Calculated properties

We ran HSE06 hybrid DFT on germanium substituting for sulfur (Ge_{S}) in stibnite diantimony trisulfide (Wyckoff 4c, CN = 3 (Sb), d_avg = 2.75 Å, μi = μi(elemental phase)) (remark: not checked against measurements) and found that its formation energy (EF = Eg/2) is 1.48 eV, its favored charge state for the Fermi level at the gap center is 2 e, its formation energy (charge +4, Fermi level at VBM) is -1.77 eV, its formation energy (charge +2, Fermi level at VBM) is -0.36 eV, its formation energy (charge 0, Fermi level at VBM) is 1.61 eV and its formation energy (charge -2, Fermi level at VBM) is 4.15 eV. We ran rev-vdW-DF2 with HSE06 band edges on a nitrogen interstitial defect (N_{i}) in luzonite-type Ga0.75Al0.25As (ordered compound, μi set to the pure elements) (remark: a lower state may be missing; not checked against measurements) and found that its formation energy (EF = Eg/2) is 2.11 eV and its favored charge state for the Fermi level at the gap center is -1 e.